Calculations on the electron-induced dipolar dissociation of gaseous SbH2Br into Br⁻ and SbH2⁺ with ωB97M-V//ωB97X-D3(BJ) (remark: not checked against measurements) yield a thermodynamic threshold (T = 0 K) of 8.00 eV.

Calculations on the gas-phase dissociative electron attachment e⁻ + MoO2MeCl → MoO2Me + Cl⁻ with r²SCAN-D4//ωB97X-D3(BJ) (remark: not checked against measurements) yield a thermodynamic threshold (T = 0 K) of 1.07 eV.

Calculations on the gas-phase dissociative ionization e⁻ + TiCp(OMe)3 → Ti(OMe)3 + Cp⁺ + 2 e⁻ with ωB97M-V//ωB97X-D3(BJ) (remark: not checked against measurements) yield a thermodynamic threshold (T = 0 K) of 11.15 eV.

With r²SCAN-D4//ωB97X-D3(BJ), we obtain for the gas-phase ion-pair formation e⁻ + CF3CH2OH → CF3⁻ + CH2OH⁺ + e⁻ (parent molecule: 2,2,2-trifluoroethanol) (remark: not checked against measurements) a thermodynamic threshold (T = 0 K) of 9.96 eV.

With CCSD(T)//ωB97X-D3(BJ), we obtain for the NHCl + Cl⁺ + 2e⁻ channel in the electron ionization of gas-phase NHCl2 (remark: not checked against measurements) a thermodynamic threshold (T = 0 K) of 14.87 eV.

Calculations on the gas-phase ion-pair formation e⁻ + HfMe3 → HfMe2⁺ + CH3⁻ + e⁻ with r²SCAN-D4//ωB97X-D3(BJ) (remark: not checked against measurements) yield a thermodynamic threshold (T = 0 K) of 9.47 eV.

Calculations on the VCl2 + O⁺ + 2e⁻ channel in the electron ionization of gas-phase VOCl2 with CCSD(T)//ωB97X-D3(BJ) (remark: not checked against measurements; a large triples correction) yield a thermodynamic threshold (T = 0 K) of 19.57 eV.

Calculations on the gas-phase DEA reaction GeFCl3 + e⁻ → GeCl3⁻ + F with ωB97M-V//ωB97X-D3(BJ) (remark: not checked against measurements) yield a thermodynamic threshold (T = 0 K) of 1.19 eV.

With r²SCAN-D4//ωB97X-D3(BJ), we obtain for the gas-phase dissociative ionization e⁻ + HfCpCl2 → HfCpCl⁺ + Cl + 2 e⁻ (remark: not checked against measurements) a thermodynamic threshold (T = 0 K) of 11.81 eV.

With r²SCAN-D4//ωB97X-D3(BJ), we obtain for the gas-phase dissociative ionization e⁻ + AlCl2(OtBu) → AlCl(OtBu) + Cl⁺ + 2 e⁻ (remark: not checked against measurements) a thermodynamic threshold (T = 0 K) of 17.98 eV.

Calculations on the gas-phase dissociative electron attachment e⁻ + MoF3 → MoF2⁻ + F with CCSD(T)//ωB97X-D3(BJ) (remark: not checked against measurements; a ground state's spin is unsure) yield a thermodynamic threshold (T = 0 K) of 3.99 eV.

Calculations on the electron-induced dipolar dissociation of gaseous GaHBr2 into H⁻ and GaBr2⁺ with PBE0-D3(BJ)//ωB97X-D3(BJ) (remark: not checked against measurements) yield a thermodynamic threshold (T = 0 K) of 10.30 eV.

Calculations on the gas-phase dissociative ionization e⁻ + Co(O)H2 → CoH2 + O⁺ + 2 e⁻ with r²SCAN-D4//ωB97X-D3(BJ) (remark: not checked against measurements; the double hybrid and the other functionals disagree; a species has a lower, rearranged form; the neutral has a lower form) yield a thermodynamic threshold (T = 0 K) of 17.69 eV.

With ωB97M-V//ωB97X-D3(BJ), we obtain for the gas-phase dissociative ionization e⁻ + Ta(NtBu)F3 → Ta(NtBu)F2 + F⁺ + 2 e⁻ (remark: not checked against measurements) a thermodynamic threshold (T = 0 K) of 23.91 eV.

With ωB97M-V//ωB97X-D3(BJ), we obtain for the gas-phase dissociative ionization e⁻ + GeH(SiH3) → Ge(SiH3) + H⁺ + 2 e⁻ (remark: not checked against measurements) a thermodynamic threshold (T = 0 K) of 16.33 eV.

Calculations on the gas-phase ion-pair formation e⁻ + InCl(NEt2) → In(NEt2)⁺ + Cl⁻ + e⁻ with r²SCAN-D4//ωB97X-D3(BJ) (remark: not checked against measurements) yield a thermodynamic threshold (T = 0 K) of 5.73 eV.

Calculations on the V(OH)3 + O⁺ + 2e⁻ channel in the electron ionization of gas-phase VO(OH)3 with CCSD(T)//ωB97X-D3(BJ) (remark: not checked against measurements; some of this molecule's thresholds have a large triples correction) yield a thermodynamic threshold (T = 0 K) of 20.03 eV.

Calculations on the gas-phase dissociative electron attachment e⁻ + Cu(OH)(dmap) → Cu(OH) + dmap⁻ (dmap: 1-dimethylamino-2-propoxo) with B2GP-PLYP-D3(BJ)//ωB97X-D3(BJ) (remark: not checked against measurements) yield a thermodynamic threshold (T = 0 K) of 1.00 eV.

With PBE0-D3(BJ)//ωB97X-D3(BJ), we obtain for the gas-phase dissociative electron attachment e⁻ + WCl5(NCMe) → WCl5⁻ + MeCN (NCMe: acetonitrile) (remark: not checked against measurements) a thermodynamic threshold (T = 0 K) of -2.45 eV.

Calculations on the gas-phase DEA reaction TeOCl2 + e⁻ → TeOCl⁻ + Cl with B2GP-PLYP-D3(BJ)//ωB97X-D3(BJ) (remark: not checked against measurements; a ground state's spin is unsure) yield a thermodynamic threshold (T = 0 K) of 0.38 eV.

With r²SCAN-D4//ωB97X-D3(BJ), we obtain for the gas-phase ion-pair formation e⁻ + AlH3(SMe2) → AlH2(SMe2)⁺ + H⁻ + e⁻ (remark: not checked against measurements) a thermodynamic threshold (T = 0 K) of 8.45 eV.

With PBE0-D3(BJ)//ωB97X-D3(BJ), we obtain for the gas-phase dissociative ionization e⁻ + YMe2 → YMe + CH3⁺ + 2 e⁻ (remark: not checked against measurements) a thermodynamic threshold (T = 0 K) of 12.53 eV.

With CCSD(T)//ωB97X-D3(BJ), we obtain for the gas-phase dissociative ionization e⁻ + TiCpF → TiCp + F⁺ + 2 e⁻ (remark: not checked against measurements; a ground state's spin is unsure) a thermodynamic threshold (T = 0 K) of 24.12 eV.

Calculations on the electron-induced dipolar dissociation of gaseous SF4Br into F⁻ and SF3Br⁺ with ωB97M-V//ωB97X-D3(BJ) (remark: not checked against measurements; a species has a lower, rearranged form; the neutral has a lower form) yield a thermodynamic threshold (T = 0 K) of 7.73 eV.

With PBE0-D3(BJ)//ωB97X-D3(BJ), we obtain for the electron-induced dipolar dissociation of gaseous HfClBr3 into Br⁻ and HfClBr2⁺ (remark: not checked against measurements) a thermodynamic threshold (T = 0 K) of 8.86 eV.

Calculations on the gas-phase ion-pair formation e⁻ + BMe(OH) → BMe⁺ + OH⁻ + e⁻ with B2GP-PLYP-D3(BJ)//ωB97X-D3(BJ) (remark: not checked against measurements) yield a thermodynamic threshold (T = 0 K) of 12.11 eV.

With ωB97M-V//ωB97X-D3(BJ), we obtain for RuBr(CO)2⁺ formation from gas-phase RuBr2(CO)2 (e⁻ + RuBr2(CO)2 → RuBr(CO)2⁺ + Br + 2e⁻) (remark: not checked against measurements) a thermodynamic threshold (T = 0 K) of 10.90 eV.

With ωB97M-V//ωB97X-D3(BJ), we obtain for dissociative electron attachment to gas-phase POI2 yielding I⁻ and POI (remark: not checked against measurements) a thermodynamic threshold (T = 0 K) of -2.47 eV.

Calculations on the gas-phase ion-pair formation e⁻ + Hf(EtCp)(NMe2)3 → Hf(EtCp)(NMe2)2⁺ (rearranged) + NMe2⁻ + e⁻ with ωB97M-V//ωB97X-D3(BJ) (remark: not checked against measurements) yield a thermodynamic threshold (T = 0 K) of 8.31 eV.

Calculations on the gas-phase reaction e + ZrO(OH) → OH⁺ + ZrO + 2e with B2GP-PLYP-D3(BJ)//ωB97X-D3(BJ) (remark: not checked against measurements; a ground state's spin is unsure) yield a thermodynamic threshold (T = 0 K) of 18.10 eV.

Calculations on the gas-phase dissociative ionization e⁻ + GaCl2(NHtBu) → GaCl(NHtBu)⁺ + Cl + 2 e⁻ with PBE0-D3(BJ)//ωB97X-D3(BJ) (remark: not checked against measurements) yield a thermodynamic threshold (T = 0 K) of 11.18 eV.

Calculations on the gas-phase ion-pair formation e⁻ + Cu(allyl)2 → Cu(allyl)⁺ + allyl⁻ + e⁻ with B2GP-PLYP-D3(BJ)//ωB97X-D3(BJ) (remark: not checked against measurements) yield a thermodynamic threshold (T = 0 K) of 8.35 eV.